Simulation summary

With BEEF-vdW, we obtain for In substituting for Ag (site 3 of 3) in Ag3Cu3Al (space group R3m) (1 in 12) (remark: doubtful: it includes the strain energy of another functional's geometry) a substitution energy E_sub of -0.09 eV. With r2SCAN, we obtain for arsenic-site tin (Sn(As)) (site 2 of 4) in Al4As7Ga3 (space group #44) (on 1 of 14 sublattice sites) a computed largest energy gap near the Fermi level of 0.871 eV and a computed occupied-unoccupied gap of 0.000 eV. With r2SCAN, we obtain for Ge2IrPd (010) (space group #31) (film 11.1 angstroms in thickness) a DOS within ~0.2 eV of EF of 0.426 states/eV per atom. Calculations on a neutral selenium vacancy defect (Vac(Se)) (site 1 of 4) in a sheet of GaIn7Se8 (periodic cell with 32 atoms) with HSE06 (remark: doubtful) yield a conduction band minimum below the vacuum level of 4.42 eV. Calculations on the (11-20) surface of RbAlSbH (space group R3m) (17.5 Å film) with r2SCAN yield a conduction band minimum below the vacuum level of 2.26 eV. Calculations on Cs3F6Ga (11-20) (space group #148) (film 10.1 angstroms in thickness) with PBEsol (remark: doubtful: the cells may differ in a second way, such as a distortion that only some of them made, so their differences needn't come from the stated change) yield a computed minimum direct band gap of 5.574 eV. Calculations on cadmium-site vanadium (site 4 of 4) in Cd4HgSeTe4 (space group #8) (on 1 of 12 sublattice sites) with r2SCAN yield a lattice parameter a of 7.927 Å, a unit cell dimension b of 4.564 Å, a c-axis lattice parameter of 18.80 Å, an average distance from the dopant site to its 4 nearest neighbors of 2.726 Å and a lattice volume change on a per-atom basis of -0.665 %. Calculations on C4HfSi2W (space group #8) with PBEsol yield a lattice parameter a of 5.528 Å, a unit cell dimension b of 3.190 Å, a c-axis lattice parameter of 11.03 Å, a ρ_calc of 7.965 g/cc, a ⟨dNN⟩ of 1.947 Å and an average distance from Hf to its 4 nearest neighbors of 2.126 Å. Calculations on a 2D form of chromium(III) oxychloride (CrOCl) (space group #59) (1-layer slab) with HSE06 yield an ionization potential (IP) of 7.70 eV. With r2SCAN, we obtain for Co5Cr (010) (space group #38) (film 4.9 angstroms in thickness) (remark: doubtful: it includes the strain energy of another functional's geometry) a γ_surf of 2.62 J/m^2. Calculations on AlPd2Sr (010) (space group #59) (film 13.8 angstroms in thickness) with HSE06 (remark: doubtful: it includes the strain energy of another functional's geometry) yield a γ_surf of 1.03 J/m^2. Calculations on F7KTl2 (space group #65) with PBE0 yield a computed electronic band gap of 4.66 eV.